Calculated properties

cubic BN, substitutional Be impurity at the B site neighboring a N vacancy defect, charge -1, spin 1/2, about Cs symmetry, nucleus: B with 4 N at 1.54 to 1.57 Å, 2.48 Å from the atom with the most spin, mean of 2 alike
functional: hybrid DFT (HSE06)
remark: in a test radical the isotropic part was over 25% off the all-electron value
a$_{iso}$(¹¹B): 18.2 MHz
b(¹¹B) (A∥ = a + 2b): 1.80 MHz